At the HSE06 level, an O vacancy near the interface of amorphous SiO2 on amorphous InGaZnO4 (6.3 Å into the amorphous InGaZnO4 from interface 2) (remark: one site in one model; shallow levels aren't counted; a lower structure may be missing) shows a lowest-formation-energy charge state across the whole amorphous InGaZnO4 band gap of 2 e.
At the r²SCAN level, a vacant O site with H and F introduced, near the interface of amorphous Al2O3 on amorphous InGaZnO4 (a-InGaZnO4 side of interface 1, d = 2.4 Å) (remark: one site in one model; shallow levels aren't counted) shows a lowest-formation-energy charge state across the whole amorphous InGaZnO4 band gap of 2 e.
At the r²SCAN level, missing O atom with 2 F atoms added, near the boundary of amorphous HfO2 on amorphous InGaZnO4 (a-InGaZnO4 side of interface 1, d = 0.8 Å) (remark: one site in one model; shallow levels aren't counted; includes a wider rearrangement of the stack) shows a lowest-formation-energy charge state across the whole amorphous InGaZnO4 band gap of 0.00 e.